DFT results

HSE06+BSE predicts that cesium rubidium lithium fluoride (Cs<sub>2</sub>Rb<sub>3</sub>LiF<sub>6</sub>) [C2, no. 5] has a lowest direct exciton binding energy of 1.443 eV, an excitation energy of the lowest-lying bright excitonic state of 5.330 eV and a n(589 nm) with excitonic effects of 1.501.
HSE06+BSE predicts that AsGaO<sub>4</sub> [C222<sub>1</sub>, no. 20] (at the lattice parameters of GaPO<sub>4</sub>) has a lowest direct exciton binding energy of 1.052 eV and a n(589 nm) with excitonic effects of 1.764.
HSE06+BSE gives thallium zirconium fluoride (Tl<sub>2</sub>ZrF<sub>6</sub>) [P-3m1, no. 164] ((0001)-plane biaxial strain: +3%, cell clamped out of plane) a lowest direct exciton binding energy of 0.875 eV, an excitation energy of the lowest-lying bright excitonic state of 5.418 eV and a n(589 nm) with excitonic effects of 1.887.
HSE06+BSE predicts that yttrium niobium oxide (YNbO<sub>4</sub>) [Cmcm, no. 63] has a lowest direct exciton binding energy of 1.116 eV, an excitation energy of the lowest-lying bright excitonic state of 4.786 eV and a n(589 nm) with excitonic effects of 1.974.
HSE06+BSE gives CsF<sub>6</sub>RbTe [P3, no. 143] ((0001) biaxial strain, ε = +0.5%) a lowest direct exciton binding energy of 2.154 eV, an excitation energy of the lowest-lying bright excitonic state of 4.109 eV and a n(589 nm) with excitonic effects of 1.684.
HSE06+BSE gives scandium tin oxide (Sc<sub>2</sub>Sn<sub>2</sub>O<sub>7</sub>) [C2/m, no. 12] a lowest direct exciton binding energy of 0.542 eV, an excitation energy of the lowest-lying bright excitonic state of 4.295 eV and a n(589 nm) with excitonic effects of 2.007.
HSE06+BSE predicts that barium strontium zirconium oxide (BaSrZr<sub>2</sub>O<sub>6</sub>) [Imm2, no. 44] has a lowest direct exciton binding energy of 0.519 eV and a n(589 nm) with excitonic effects of 2.212.
HSE06+BSE gives MgCN2 [I-42d] a lowest direct exciton binding energy of 1.490 eV, an excitation energy of the lowest-lying bright excitonic state of 4.539 eV and a n(589 nm) with excitonic effects of 1.785.
G0W0+BSE predicts that ordered LiCl<sub>0.5</sub>I<sub>0.5</sub> [I-42d, no. 122] ((001) biaxial strain, ε = +3%) has a lowest direct exciton binding energy of 0.699 eV, an excitation energy of the lowest-lying bright excitonic state of 6.216 eV and a n(589 nm) with excitonic effects of 1.770.
G0W0+BSE predicts that N [P-1, no. 2] (pressurized to 2 GPa) has a lowest direct exciton binding energy of 4.996 eV, an excitation energy of the lowest-lying bright excitonic state of 11.23 eV and a n(589 nm) with excitonic effects of 1.399. Experimentally, N2 (solid) at ambient pressure has a refractive index of 1.22 (4 K).
HSE06+BSE gives CaZrSi2O7 [C2] a lowest direct exciton binding energy of 1.369 eV, an excitation energy of the lowest-lying bright excitonic state of 5.422 eV and a n(589 nm) with excitonic effects of 1.860. Experiment gives it a refractive index of 1.736 (gittinsite, at 589 nm).
HSE06+BSE gives cesium potassium indium chloride (CsK<sub>2</sub>InCl<sub>6</sub>) [R3, no. 146] ((0001)-plane biaxial strain: +2%, cell clamped out of plane) a lowest direct exciton binding energy of 2.019 eV, an excitation energy of the lowest-lying bright excitonic state of 3.671 eV and a n(589 nm) with excitonic effects of 1.722.